Task: estimate the DFT-PBE result for CdZn4S4Se (R3m) (-0.75% biaxial strain in the (0001) plane).
Answer: harmonic average of the effective mass of holes over crystal directions 0.346 m₀

Task: estimate the DFT-r2SCAN result for monoclinic CdHg4ZnS6 (Cm, monoclinic).
Answer: harmonic average of the effective mass of holes over crystal directions 0.159 m₀

Q: What does DFT (LDA) give for tetragonal GaB2P3 (I-4m2, tetragonal) (remark: doubtful: the gap is so narrow that the bands may be inverted)?
A: The harmonic average of the effective mass of holes over crystal directions is 0.247 m₀.

Q: What does SCC-DFTB (tight binding) give for lonsdaleite (carbon) (-2% (0001) biaxial strain)?
A: The harmonic average of the effective mass of holes over crystal directions is 0.563 m₀, the strain energy is 22.89 meV per atom and the mean in-plane stress (negative in compression) is -34.19 GPa.
In experiments on unstrained C (diamond, Fd-3m), the hole mass is 0.75 m_e (300 K, density-of-states).

Q: What does SCAN give for cubic BaSrHfPbO6 (F-43m, cubic) (remark: doubtful)?
A: The harmonic average of the effective mass of holes over crystal directions is 1.273 m₀.

Task: estimate the PBE+D3(BJ) result for trigonal Al2InGa3As6 (P31m, trigonal).
Answer: harmonic average of the effective mass of holes over crystal directions 0.127 m₀

Q: What does r2SCAN+D3(BJ) give for tetragonal MgSn5O6 (P4mm, tetragonal) (-0.8% (001) biaxial strain)?
A: The harmonic average of the effective mass of holes over crystal directions is 1.175 m₀, the strain energy is 1.526 meV per atom and the mean in-plane stress (negative in compression) is -1.597 GPa.

Q: What does DFT-PBE give for trigonal GeBi3SbTe7 (P3m1, trigonal) (under 2 GPa pressure) (remark: doubtful: the gap is so narrow that the bands may be inverted)?
A: The harmonic average of the effective mass of holes over crystal directions is 0.038 m₀.

Q: What does DFT-PBE give for tetragonal CuAlSn2P4 (I-4, tetragonal)?
A: The harmonic average of the effective mass of holes over crystal directions is 0.163 m₀.

Q: What does DFT-PBE give for SiO2 (C2/c) (remark: doubtful)?
A: The harmonic average of the effective mass of holes over crystal directions is 2.604 m₀.

Q: What does DFT-PBE give for cubic Ba2AgSb (Fm-3m, cubic) (-1% (110) biaxial strain) (remark: doubtful: the gap is so narrow that the bands may be inverted)?
A: The harmonic average of the effective mass of holes over crystal directions is 0.202 m₀.

Task: estimate the DFT-PBE result for a freestanding sheet of HfS2 (hafnium disulfide) (ε_biax = +1.5% in plane).
Answer: harmonic average of the effective mass of holes over crystal directions 0.265 m₀, strain energy 4.756 meV per atom and mean normal membrane stress (tension positive) 1.349 N/m

Task: estimate the DFT (LDA) result for WMoTe4 (P-6m2) (remark: doubtful).
Answer: harmonic average of the effective mass of holes over crystal directions 0.541 m₀

Q: What does optB88-vdW give for tetragonal HfSnTe4 (I-4, tetragonal) (+1.2% (001) biaxial strain)?
A: The harmonic average of the effective mass of holes over crystal directions is 0.517 m₀.

Q: What does DFT-PBEsol give for orthorhombic GeSi2O6 (C222, orthorhombic) ((001) biaxial strain, ε∥ = -1.5%, ε⊥ = 0) (remark: doubtful)?
A: The harmonic average of the effective mass of holes over crystal directions is 2.622 m₀.

Q: What does DFT-PBEsol give for rhombohedral Mg3ZnSn2O8 (R-3m, rhombohedral) (-0.8% uniaxial strain parallel to [0001]) (remark: doubtful)?
A: The harmonic average of the effective mass of holes over crystal directions is 1.874 m₀.

Task: estimate the DFT-PBEsol result for orthorhombic Sr2HfZrO6 (Amm2, orthorhombic) (remark: doubtful).
Answer: harmonic average of the effective mass of holes over crystal directions 1.314 m₀

Task: estimate the PBEsol+D3(BJ) result for monoclinic Sn4S3Se5 (Cm, monoclinic) (+2% (100) biaxial strain).
Answer: harmonic average of the effective mass of holes over crystal directions 0.675 m₀

Q: What does DFT (LDA) give for a freestanding sheet of Sn3Ge5S4Se4?
A: The harmonic average of the effective mass of holes over crystal directions is 0.188 m₀.

Q: What does PW91 give for Li16Nb2N8O (R-3)?
A: The harmonic average of the effective mass of holes over crystal directions is 2.916 m₀.

Task: estimate the DFT-PBEsol result for trigonal GeSi7C8 (P3m1, trigonal).
Answer: harmonic average of the effective mass of holes over crystal directions 0.616 m₀

Q: What does WC give for orthorhombic Na2PtO3 (Fddd, orthorhombic)?
A: The harmonic average of the effective mass of holes over crystal directions is 1.895 m₀.

Q: What does DFT-r2SCAN give for A-type scandium oxide (remark: doubtful)?
A: The harmonic average of the effective mass of holes over crystal directions is 0.830 m₀.

Q: What does DFT (LDA) give for rhombohedral ScZnInO4 (R3m, rhombohedral)?
A: The harmonic average of the effective mass of holes over crystal directions is 1.935 m₀.

Q: What does DFT-PBEsol give for tetragonal LaFeAl2O6 (I-42m, tetragonal) (remark: not the ground state)?
A: The harmonic average of the effective mass of holes over crystal directions is 0.895 m₀ and the largest atomic spin magnetic moment is 3.703 μ_B.

Q: What does mBJ give for NaBiHf2O6 (P4mm) (remark: doubtful)?
A: The harmonic average of the effective mass of holes over crystal directions is 2.215 m₀.

Q: What does WC give for rhombohedral NaBiSeTe (R3m, rhombohedral) (remark: doubtful)?
A: The harmonic average of the effective mass of holes over crystal directions is 0.687 m₀.

Q: What does DFT (LDA) give for 4H-ZnS (P63mc) (+0.75% biaxial strain in the (0001) plane)?
A: The harmonic average of the effective mass of holes over crystal directions is 0.373 m₀, the strain energy is 1.133 meV per atom and the mean in-plane stress (negative in compression) is 1.265 GPa.
In experiments on unstrained ZnS (phase not stated), the hole mass is 0.58 m_e (300 K, zincblende and wurtzite not distinguished).

Task: estimate the r2SCAN+rVV10 result for tetragonal Pb2HfSnO6 (P4/mmm, tetragonal) (at the lattice parameters of Pb2TiSnO6).
Answer: harmonic average of the effective mass of holes over crystal directions 0.490 m₀

Task: estimate the DFT-PBEsol result for tetragonal K3TaO8 (I-42m, tetragonal) (+1.6% (001) biaxial strain).
Answer: harmonic average of the effective mass of holes over crystal directions 3.802 m₀, strain energy 1.854 meV per atom and mean in-plane stress (negative in compression) 1.452 GPa

Q: What does DFT-PBEsol give for tetragonal Ba3ZrTi2O9 (P4/mmm, tetragonal) ([110]–[001] shear strain: +3%) (remark: doubtful)?
A: The harmonic average of the effective mass of holes over crystal directions is 1.248 m₀.

Task: estimate the DFT-PBEsol result for B2CS (R3m) (at 4.5 GPa).
Answer: harmonic average of the effective mass of holes over crystal directions 0.380 m₀